When a surface W atom (bonded to H and 10 W, and to 2 C of the adsorbate; 0.1 Å above the adsorbate-free surface's top heavy atom; one of 2 alike) beside reacted AlEt3 (split into C2H5Al (on W) and 2 × C2H5 (on W)) on bare W(110) slab (surface coverage 0.88 nm⁻²) is calculated with r2SCAN ΔSCF on r2SCAN+rVV10 geometries (remark: its lab check passed, but had no case like this; other products may be lower), the W 4f7/2 binding energy (referenced to the Fermi level, calibrated to one measured line) is 31.41 eV, the W 4f7/2 CLS relative to the substrate component is 0.02 eV, the initial-state part of BE(W 4f7/2) − BE(substrate W 4f7/2) is 0.18 eV and the final-state (screening) contribution to the W 4f7/2 binding energy shift from the substrate line is -0.16 eV.